Task: estimate the PBEsol result for BaSrYTaO6 [I-4] (remark: doubtful: the cell and its end members may not have kept one structure).
Answer: mixing enthalpy with respect to I4/m Ba2YTaO6 and I4/m Sr2YTaO6 4.080 meV atom⁻¹

Q: What does HSE06 give for a neutral In interstitial in Sc6InS4 [P21/m] (44-atom cell)?
A: The electronic density of states near the Fermi level (within about 0.4 eV) is 0.442 states/eV per atom.